crystal & system & theory & remark & excess stress per face along the cell's 5.06 Å edge (positive if tensile) [N/m] & excess stress per face perpendicular to the cell's 5.06 Å edge (positive if tensile) [N/m] & magnitude of the shear excess stress per face along the cell's 5.06 Å edge [N/m] \\
\hline
a free-standing (001) film of 6 cation layers cut from polar orthorhombic (Pca21) ZrO2 & polar axis c, with 1 × (O²⁻ added on the positive face and O²⁻ taken off on the negative face) per 27 Å² cell, faces named by its polarization as cut & r²SCAN+rVV10 & not checked against measurements; the film left that phase as it relaxed, and what it became depends on the search & 0.20 & 2.77 & 1.48 \\